Computed values

LAK gives triclinic ordered CdAs0.75P1.25 in P1, #1 a calculated energy band gap of 1.71 eV.
HSE06 hybrid DFT predicts that rhombohedral BaI6K2Sn in R3, #146 has a calculated energy band gap of 3.63 eV.